DFT results

| crystal | space group | case | functional | remark | result | experiment |
|---|---|---|---|---|---|---|
| monoclinic HfZrTaTiO8 | P2, monoclinic | - | SevenNet-l3i5 (machine-learned potential) | - | atomic volume 13.7 A^3/atom | - |
| orthorhombic CuNi2Ag3Al2 | Pmm2, orthorhombic | - | PBEsol+DMFT | - | maximum dynamically screened moment of a d shell in the paramagnetic state 0.092 Bohr magnetons; highest instantaneous on-site magnetic moment of the d electrons 0.975 Bohr magnetons; QP mass enhancement 1.339 | - |
| triclinic Nb2Mo2O9N | P1, triclinic | pair in the middle configuration | DFT-PBEsol | - | average DOS within approximately ±0.4 eV of the Fermi level 0.203 states/eV per atom; pair binding energy (negative = bound) -0.913 eV | - |
| monoclinic SnGe2SiSe8 | P2, monoclinic | antimony substituting for selenium (next to 1 Si and 1 Sn), 1 out of 16 | r2SCAN+D3(BJ)-ATM | - | total spin magnetic moment of the cell 1 Bohr magnetons; largest on-site spin moment 0.335 Bohr magnetons | - |
| SC16 gallium(III) arsenide | - | chlorine substituting for arsenic, 1 out of 16 | r2SCAN0 | - | computed max. energy gap near EF 1.301 eV; computed energy gap between occupied and unoccupied states 1.301 eV | undoped GaAs (phase not stated): band gap = 1.4 eV (direct, absorption edge) |
| InGa5P2As4 | Pm | - | DFT-PBEsol | - | hole effective mass mh* harmonically averaged over directions 0.095 m_0; G_VRH 42.16 GPa; isotropic Young's modulus in the Voigt–Reuss–Hill (VRH) scheme 105.6 GPa; maximum zone-centre vibrational frequency of the computational cell 350.5 cm-1; In3PAs2–Ga3PAs2 mixing energy (Pm endmembers as reference) 13.13 meV atom⁻¹; Poisson's ratio (Hill) 0.253 | - |
| InGa6P2N2Sb3 | Cm | - | DFT-PBEsol | - | average DOS within approximately ±0.4 eV of the Fermi level 0.161 states/eV per atom | - |
| trigonal Co2PtTe6(11-20) surface | P-31m, trigonal | 6.7 Å thin film | DFT-r2SCAN | - | mean nearest-neighbour (NN) spacing 2.491 Å; slab thickness between the outermost nuclei 5.686 Å; minimum interatomic distance 2.453 Å | - |
| In3Ga3PSb5 | Cm | - | HISS+SOC | - | computed max. energy gap near EF 0.656 eV; computed energy gap between occupied and unoccupied states 0.656 eV | - |
| tetragonal VMo2B2 | P4/mbm, tetragonal | - | DFT-HSE06 | - | average DOS within approximately ±0.2 eV of the Fermi level 0.333 states/eV per atom | - |
| orthorhombic FeInGaO4 | Imma, orthorhombic | - | DFT-r2SCAN | - | average DOS within approximately ±0.4 eV of the Fermi level 0.118 states/eV per atom; spin polarisation near the Fermi level -87.69 %; largest on-site spin moment 3.593 Bohr magnetons | - |
| monoclinic Y2ScAlN4 | C2/m, monoclinic | strontium substituting for yttrium, 1 out of 8 | DFT-PBEsol | - | substitution energy E_sub 3.65 eV | - |
| trigonal InGa4Al3N8 | P3m1, trigonal | - | DFT-r2SCAN | - | lattice parameter a 3.196 Å; lattice parameter c 20.85 Å | - |
| tetragonal TiWCu(100) surface | P4/nmm, tetragonal | 4.7 Å thin film | DFT-PBEsol | - | average DOS within approximately ±0.2 eV of the Fermi level 1.005 states/eV per atom | - |
| monoclinic Ba4Au2AsP | P2/m, monoclinic | neutral interstitial copper, vs. pure elements, 32 atoms/cell | DFT-PBEsol | - | formation energy 0.35 eV | - |
| rhombohedral ordered GeSe0.5Te0.5 | R3m, rhombohedral | 2D sheet, 1L nanosheet | LDA+SOC | doubtful | ionization potential 4.18 eV | - |
| Rb2NaMnF6 | I4/mmm | (100) surface, 5.9 Å film | DFT-r2SCAN | - | E_surf 0.45 J/m² | - |
| orthorhombic Nb5Ru6Pt(001) surface | Immm, orthorhombic | 12.7 Å thin film | DFT-HSE06 | doubtful: it includes the strain energy of another functional's geometry | E_surf 2.82 J/m² | - |
| monoclinic Cd4Hg2Se5Te | Cm, monoclinic | - | Stillinger-Weber (force field) | - | atomic volume 28.7 A^3/atom | - |
| hexagonal silver aluminum oxide | P63/mmc, hexagonal | niobium substituting for silver, 1 out of 8 | SCAN+rVV10 | - | total spin magnetic moment of the cell 2.001 Bohr magnetons; largest on-site spin moment 1.110 Bohr magnetons | - |
| monoclinic Y6RhZn | C2/m, monoclinic | aluminum substituting for zinc, 1 out of 4 | r2SCAN+SOC | doubtful: it includes the strain energy of another functional's geometry | substitution energy E_sub 0.05 eV | - |
| rhombohedral Al4NP3 | R3m, rhombohedral | - | DFT-r2SCAN | - | transverse elastic wave velocity in the polycrystal 4.389 km/s; Debye temperature from elastic constants 558.2 K | - |
| tetragonal silicon dioxide | I-42d, tetragonal | - | PBEsol+D3(BJ) | - | computed max. energy gap near EF 6.175 eV; computed energy gap between occupied and unoccupied states 6.175 eV | SiO2 (phase not stated): band gap = 9.0 eV (indirect) |
| rhombohedral Ru2CoNi2Al3 | R3m, rhombohedral | neutral ruthenium-on-aluminum antisite (site 2 of 3), 32-atom simulation cell | DFT-PBEsol | - | average DOS within approximately ±0.4 eV of the Fermi level 0.841 states/eV per atom; spin polarisation near the Fermi level -28.51 %; total spin magnetic moment of the cell 11.12 Bohr magnetons; largest on-site spin moment 1.736 Bohr magnetons | - |